crystal  space group  system  method  result
B1 BaTe  -  -  PET-OMAD-S (machine-learned potential)  longitudinal sound velocity v_l (polycrystalline) 3.114 km s⁻¹; S-wave velocity of the polycrystalline material 1.728 km s⁻¹; elastic-constant Debye temperature T_D 165.0 K
ordered ZnS0.5Se0.5  I-42d, no. 122  (110) biaxial strain, ε = +0.5%  r2SCAN  mean atomic volume 21.2 Å³/atom
AgCu5  P4/mmm, no. 123  +0.75% uniaxial deformation along [110]  r2SCAN  average transverse strain -0.309 %
MgMoPt6  P4/mmm, no. 123  -  PBEsol+DMFT  largest lasting magnetic moment of any d shell in the paramagnetic regime 0.293 Bohr magnetons; largest unscreened (instantaneous) d-shell local moment 1.817 Bohr magnetons; quasiparticle mass renormalization 1.088